compound & symmetry & system & method & remark & result \\
\hline
MgO & Fm-3m & Sc on Mg's site next to a vacancy of Mg, charge +2, spin 3/2, about C2v symmetry, nucleus: O with 5 Mg at 2.13 to 2.23 Å, with the most spin, mean of 2 alike & HSE06 hybrid DFT & - & principal component of A(¹⁷O) with the smallest absolute value 21.8 MHz; oxygen-17 hyperfine interaction tensor eigenvalue with the middle absolute value 22.6 MHz; ¹⁷O HFC principal value A_ii (greatest in magnitude) -89.4 MHz; core spin-polarisation contribution to A_iso(¹⁷O) 31.6 MHz \\
amorphous indium gallium zinc oxide with an atomic ratio of In:Ga:Zn = 1:1:2 & - & O atom (bonded to 2 In and 1 Zn; to 2 In and 2 Zn without the defect; 1.67 Å from the defect) at interstitial H (charge -1; as a hydroxyl; nearest metals Zn at 2.5 Å, Zn at 2.6 Å, Zn at 2.6 Å, Zn at 2.6 Å and In at 2.7 Å) & r2SCAN meta-GGA & such values missed their lab check; a learned potential made the glass; it may ionize in a larger cell; metals trap two of the electrons, and in HSE06 such forms are almost never as stable as charge +1; includes a lasting rearrangement of the glass & ¹⁷O quadrupole coupling constant (C_Q) 2.65 MHz; asymmetry parameter of the nuclear quadrupole interaction 0.85 \\
m-hafnium(IV) oxide & - & (V_O + C_O) complex, on O bonded to 4 Hf at 2.20 Å on average and O bonded to 3 Hf at 2.08 Å on average, magnetization 0 μB per cell at charge +2 and 1 μB per cell at charge +1, not the lowest-energy form at charge +1 & DD-r²SCAN & it has rearranged away from the named sites; one charge is never the lowest (negative U); the host also self-traps holes; such values missed their lab check & photon energy of vertical emission on hole capture at charge +1, if radiative 3.47 eV; vertical optical ionization energy, hole to the valence band, initial charge state +2 6.11 eV \\
amorphous ternary oxide containing indium and zinc in a mole ratio of 2 to 1 & - & O atom (bonded to 3 In; 1.84 Å from the defect) at an O vacancy holding two H (charge +2; as one H on metal and a hydroxyl; the missing O was bonded to 4 In; nearest metals In at 2.1 Å, In at 2.3 Å, In at 2.3 Å, In at 2.7 Å and Zn at 3.7 Å) & r2SCAN meta-GGA & such values missed their lab check; a learned potential made the glass & ¹⁷O quadrupole coupling constant (C_Q) 4.70 MHz; asymmetry parameter of the nuclear quadrupole interaction 0.36 \\
zinc-blende AlAs & F-43m & interstitial H, net spin 0 μB at charge +1 and 1 μB at charge 0 & DD-r²SCAN & one charge is never the lowest (negative U) & ΔQ (+1/0) 5.05 amu^½ Å; ΔR_max between charge states +1 and 0 1.72 Å \\
α-quartz GeO2 & P3121 & Mg on Ge's site, net spin 4 μB at charge +2 and 3 μB at charge +1, in a metastable form at charge +1 & HSE06 hybrid DFT & it has rearranged away from the named sites; the same atoms are lower as another defect; the spin is unsure & trap level E_t − E_v (2+/1+) 0.80 eV; trap depth E_c − E_t (2+/1+) 4.79 eV \\
reaction Ni(CO)₄(g) + 2 Si₂H₆(g) → NiSi₂(s) + 4 CO(g) + 2 H₂(g) + 2 SiH₄(g) & - & - & rev-vdW-DF2 & this method missed its lab check, putting depositions too far uphill & reaction energy from total electronic energies 1.19 eV; Δ_rG at 200 °C, p_i = 1 bar for every gas -1.92 eV; Δ_rG at 300 °C, p_i = 1 bar for every gas -2.50 eV; Δ_rG at 400 °C, p_i = 1 bar for every gas -3.08 eV \\
bare RuO2(110) & - & ordered monolayer of the amine C12H27N (R-NH2 → RNH2*, R = dodecyl), 3.4 molecules per nm², 2 per cell & BEEF-vdW on rev-vdW-DF2 geometries & this kind of calculation missed its lab check; r2SCAN+rVV10's magnetism here may be an artefact; such changes were mostly too negative; without spin, though the layer may be magnetic & work function change upon coating -1.87 eV \\
the reaction NH3* + O* → NH2* + OH* on Si/Ti-terminated C54-TiSi2(131) (axes a < b < c) & - & - & RPBE//rev-vdW-DF2 & - & barrier height from the separately adsorbed reactants 1.32 eV \\
wurtzite gallium mononitride & - & Ir_Ga center, charge -1, spin 3/2, about C3v symmetry, nucleus: Ga with 4 N at 1.90 to 1.97 Å, 3.15 Å from the atom with the most spin, mean of 3 alike & PBEsol on HSE06 geometries & - & ⁶⁹Ga quadrupolar coupling constant C_Q -11.6 MHz; integrated spin magnetization in the atom's Voronoi volume 0.013 electrons \\
bixbyite In2O3 & Ia-3 & N on O's site next to a vacancy of O, net spin 1 μB at charge +2 and 0 μB at charge +1, in a metastable form at charge +2 & HISS & one charge is never the lowest (negative U); such values missed their lab check & E_em^vert (e⁻ capture, initial q = +2) 0.72 eV; Franck-Condon photoionization energy for electron release from charge +1 3.17 eV \\
CuAu-ordered Ga₀.₅Al₀.₅As & - & Ba_Al center, atomically ordered alloy & r2SCAN meta-GGA & this charge state isn't settled & barium Bader net charge at a total defect charge of +1 1.29 e \\
hydroxylated wurtzite ZnO(10-10), with 3.0 terminal OH, 3.0 bridging OH and 3.0 H2O per nm² & - & reaction O-H* + SiH2(NEt2)2 → O-SiH2(NEt2)* + HNEt2 (first ligand exchange), 1.34 nm² cell & rev-vdW-DF2//r²SCAN+rVV10 & not checked against measurements & ΔE_ads before reaction (negative if bound) -0.69 eV; ΔE_rxn from the separated reactants to the separated products 0.23 eV; reaction energy at the most stable site found, from separated reactants to separated products -0.83 eV \\
tantalum diboride (TaB₂) & P6/mmm, #191 & Be diffusion via vacancies, substituting for Ta, as a complex with a vacant Ta site & optB86b-vdW on r²SCAN geometries & not checked against measurements; activation energies built on it missed their lab check & in-plane migration barrier, (001) plane 5.20 eV; highest saddle-point energy for solute jumps, relative to the most stable solute–vacancy pair 5.20 eV \\
amorphous ternary oxide containing gallium and zinc in a mole ratio of 5 to 1 & - & O atom (bonded to 2 Ga and 1 Zn at 1.83 to 1.91 Å) (the lower in coupling of 2 such), defect-free, melt-quenched sample 6 & r²SCAN with semicore states & such values missed their lab check; a learned potential made the glass & ¹⁷O quadrupole coupling constant (C_Q) 4.90 MHz \\
hafnium metal (Hf) & P6₃/mmc, #194 & Ga_Hf center & r2SCAN meta-GGA & not checked against measurements & solution energy of Ga relative to bulk Ga -0.61 eV \\
α-In₂Se₃-prototype monolayer AlInS₂Se (top to bottom S-In-Se-Al-S) & - & reversed state with the fourfold cation uppermost, in-plane lattice held at the polar value, polar state having the fourfold cation beneath & DFT (PBEsol) & not checked against measurements & VBM relative to the vacuum level above -5.474 eV; conduction band minimum relative to the top vacuum level -4.084 eV \\
monoclinic zirconium(IV) oxide & P2₁/c, #14 & (V_O + La_Zr) complex, charge +2, spin 1/2, on the O site with 3 Zr at a mean 2.09 Å, about C1 symmetry, nucleus: Zr with 7 O at 2.04 to 2.25 Å, 2.21 Å from the atom with the most spin & PBEsol on HSE06 geometries & the isotropic part is numerically unsure by about 3 MHz; the isotropic part lacks core polarization & ⁹¹Zr isotropic hyperfine coupling constant 6.36 MHz \\
amorphous In-Ga-Zn oxide (In:Ga:Zn = 1:2:1) & - & Zn atom (bonded to 4 O at 1.91 to 2.18 Å), defect-free, quenched sample 8 & LAK on r²SCAN geometries & such values missed their lab check; a learned potential made the glass & nuclear quadrupole coupling constant C_Q of ⁶⁷Zn 32.9 MHz \\
GeS₂ glass & - & reaction Ge-S + HCl → Ge-Cl + H-S of one molecule with one Ge-S bond, single typical site: bond length 2.22 Å, Ge under attack with 4 S neighbors, departing S with 2 Ge neighbors and a bond angle of 106° & PBE0-D3(BJ) on r²SCAN+rVV10 geometries & a learned potential made the glass & calculated zone-centre energy gap of the cell prior to the molecule's arrival 3.00 eV; calculated E_g (supercell, Γ, pre-reaction complex) 3.04 eV; calculated transition-state band gap at Γ 2.96 eV; calculated E_g (supercell, Γ, product state) 3.08 eV \\
reaction Ti(C6H6)2(g) + SiH3N(CH3)2(g) → TiSi(s) + 2 C6H6(g) + CH3NCH2(g) + 2 H2(g) & - & - & optB88-vdW//rev-vdW-DF2 & this method missed its lab check, putting depositions too far uphill & reaction energy from total electronic energies -0.08 eV; Δ_rG at 200 °C, p_i = 1 bar for every gas -2.06 eV; Δ_rG at 300 °C, p_i = 1 bar for every gas -2.43 eV; Δ_rG at 400 °C, p_i = 1 bar for every gas -2.80 eV \\
bare rutile TiO₂(110) & - & ordered monolayer of C6H6O (R-OH → RO* + H*, R = phenyl, H* on a surface anion) & optB88-vdW on rev-vdW-DF2 geometries & this kind of calculation missed its lab check; sensitive to the slab's thickness; at one density or more, not every molecule is bonded to the surface; at one density or more, protons moved, so the layer isn't quite the equation's product & optimal packing density among 2.61, 3.49 and 5.23 (lowest energy per molecule) 2.61 molecules/nm² \\
wurtzite aluminium nitride & - & (Li_Al + Ga_Al) complex, charge -2, atom: Ga with 4 N at 1.88 to 1.98 Å, part of the defect & HSE06 ΔSCF on r²SCAN geometries & such values missed their lab check, which had only other elements & Ga 2p core-level shift with respect to Ga_Al in the 0 charge state -1.17 eV \\
C on Ga's site with added H near the interface of Al2O3 on GaN(0001) & - & at a depth of 1.3 Å in GaN, measured from interface 1 between its Ga face (0001) and Al₂O₃ & HSE06 hybrid DFT & one site in one model; this method missed its lab check & isotropic C1̄3 HFC of the atom with the most spin, q = -1 108.7 MHz \\